DFT results

## Ag$_{4}$SiGeTe$_{6}$ (Cm)
WC results
remark: doubtful: it includes the strain energy of another functional's geometry
ΔH$_{mix}$ relative to Ag$_{2}$GeTe$_{3}$ (Imm2) and Ag$_{2}$SiTe$_{3}$ (Imm2): -1.370 meV/atom